Computed values

Formula; Case; Method; Remark; Formation energy of the Si vacancy [eV]; Formation energy of the Si self-interstitial [eV]
Si self-diffusion along the Σ5 (001) twist grain boundary in diamond-cubic Si; defect charge 0; DD-PBE0; not checked against measurements; 1.52; 2.28